DFT results

monoclinic Hf4CaSr3O12 (space group Pm), neutral oxygen vacancy (VO) by DFT-r2SCAN → change in net spin moment caused by a single vacancy 0.00 μ_B